| Crystal | System | Method | Remark | ¹⁷O quadrupolar coupling constant C_Q [MHz] | η_Q |
|---|---|---|---|---|---|
| In-Ga-O in the amorphous phase (In:Ga at. ratio 1:2) | O atom (bonded to 2 In and 1 Ga; 2.69 Å from the defect) at interstitial H (charge -1; as a hydroxyl; nearest metals Ga at 2.5 Å, In at 2.7 Å, Ga at 3.1 Å, In at 3.2 Å and Ga at 3.2 Å) | r²SCAN | such values missed their lab check; a learned potential made the glass; the structure isn't a minimum in HSE06; metals trap two of the electrons, and in HSE06 such forms are almost never as stable as charge +1; includes a lasting rearrangement of the glass | 5.88 | 0.49 |